crystal & system & theory & remark & result \\
\hline
clean CoSi2(111) terminated by a Si-Co-Si trilayer & reaction MoO2Cl2 → MoO2Cl* + Cl* at a full inhibitor layer of butanethiol (bound by BuSH → C4H9S* + H*; 3.6 per nm²), less one molecule per cell,, 1.10 nm² cell & optB88-vdW//r2SCAN+rVV10 & not checked against measurements & transition-state energy (relative to the separated reactants) -1.81 eV; activation barrier (from the adsorbed state) 0.33 eV; shift of the transition-state energy by the inhibitor (inhibited less uninhibited surface, each at its best site) 0.63 eV; reaction energy (from the separated reactants to the adsorbed products) -1.89 eV \\
OH-terminated amorphous HfO2 (6.7 OH nm⁻²) & full inhibitor layer of octylphosphonic acid (bound by OctPO3H2 + OH* → PC8H17O3* + H* + H2O), 1.19 nm² cell, 5.0 molecules per nm² & r2SCAN+rVV10 & one patch of a glass that a learned potential made; sensitive to the site; some protons have moved; the first product reacted further & mean length of the O-Hf bonds to the surface 2.20 Å; mean Bader charge of a molecule's largest adsorbed fragment -0.86 e; change in the cell's dipole moment from the uninhibited surface (positive if its positive end points outward) -0.27 e Å \\